At the r²SCAN level, Si_Al at the Σ3 (111)[11̄0] STGB in CsCl-type NiAl (solute coverage of one atom per 0.57 nm²) (remark: not checked against measurements) shows a segregation energy from a substitutional site in bulk NiAl (negative if bound) (most stable site) of -0.17 eV.